{"compound": "clean Cu(111)", "system": "ordered monolayer of the carboxylic acid C12H25NO2 (R-COOH → RCOO* + ½ H2, R = 11-aminoundecyl), 5.21 molecules per nm², 2 per cell", "method": "BEEF-vdW on rev-vdW-DF2 geometries", "remark": "this kind of calculation missed its lab check; such changes were mostly too negative", "change in work function on coating [eV]": -0.47}